DFT results

| Crystal | Symmetry | System | Functional | Result |
|---|---|---|---|---|
| alpha-TiPt | - | +3% uniaxial deformation along [001] | PBEsol | lowest optical phonon at the zone centre (negative if imaginary) 64.74 cm⁻¹ |
| F6 Sr1 V1 Zn1 | P312, #149 | - | PBEsol | volume 14.3 Å³ per atom |
| Br4 Cl2 Cs1 Li1 Te1 | C2, #5 | - | LAK | mean electron mass 1.46 electron masses |
| Br6 Cs1 Li4 Rb1 | C2/m, #12 | - | r2SCAN | hole mass (harmonic mean over directions) 0.991 m_e |